First-principles data

* Ir5Si4 (space group P2/m), (210) surface: r2SCAN E$_{vac}$ − E$_{F}$ 5.08 eV
* Ta (space group Im-3m): r2SCAN E$_{form}$ 0.00 eV atom⁻¹
* rubidium tungsten oxide Rb$_{6}$W$_{2}$O$_{9}$ (space group No. 87): r2SCAN E$_{form}$ -2.14 eV atom⁻¹
* CoIr2 (space group P-3m1): r2SCAN G 178 GPa, Young's modulus 448 GPa
* radium niobium oxide RaNbO$_{3}$ (space group No. 221), (111) facet: r2SCAN specific surface energy 1.40 J/m²
* nickel aluminum silicide Ni$_{3}$Al$_{2}$Si$_{3}$ (space group No. 59), (013) facet, spin polarisation off: r2SCAN specific surface energy 1.65 J/m²
* Ga$_{7}$P$_{7}$H$_{3}$Cl$_{3}$ (space group No. 31): G0W0 from r2SCAN calculated G0W0 band gap 2.95 eV
* RhAg$_{7}$P$_{8}$N$_{16}$ (space group No. 3): r2SCANh calculated E$_{g}$^SOC 2.39 eV, ρ 6.31 g/cc, energy relative to competing phases 164 meV per atom
* nickel ruthenium telluride NiRuTe$_{4}$ (space group No. 14), (102) facet: r2SCAN+rVV10 E$_{vac}$ − E$_{F}$ 4.83 eV
* barium iridium oxide Ba$_{4}$Ir$_{3}$O$_{12}$ (space group No. 166): r2SCAN B$_{0}$ 66 GPa
* BeCaBCN (space group No. 127): r2SCAN E$_{form}$ -0.84 eV atom⁻¹
* iron cobalt silicide FeCo$_{2}$Si$_{3}$ (space group No. 19), (102) facet: r2SCAN E$_{vac}$ − E$_{F}$ 4.99 eV